Simulation summary

Q: What does HSE06-D3(BJ)//r²SCAN+rVV10 give for the reaction O-AlMe(OiPr)* + N2H4 → O-Al(OiPr)(NHNH2)* + CH4 (co-reactant's ligand exchange; following O-H* + AlMe2(OiPr) → O-AlMe(OiPr)* + CH4; the grafted Al is bonded to one O and one OH of the surface) on α-cristobalite SiO2(101) surface with 4.9 single silanol groups/nm² (1.63 nm² supercell)?
A: The lowest unoccupied level of the slab (after the step, with any gaseous product gone, relative to vacuum) is -1.12 eV.